- Ge-I, magnesium on a lattice site (MgGe): r2SCAN meta-GGA distance between Mg and its nearest neighbor Ge in the 0 charge state 2.50 Å, Mg dopant offset from the lattice site at q = 0 0.23 Å, distance between Mg and its nearest neighbor Ge in the -1 charge state 2.49 Å, Mg dopant offset from the lattice site at q = -1 0.19 Å